Calculations on diffusion of the pair of substitutional Mg and a vacancy on Si sites along the Σ11 (113)[1-10] symmetric tilt grain boundary in fluorite NiSi2 with PBEsol (remark: not checked against measurements) yield a segregation energy referenced to the identical defect in bulk NiSi₂ (negative values favor segregation) of -1.28 eV.